Calculated properties

According to LDA, the (110) surface of GeSiO4 in C2221 (15.0 Å film) (remark: doubtful: it includes the strain energy of another functional's geometry) has a surface energy per unit area of 1.02 J/m².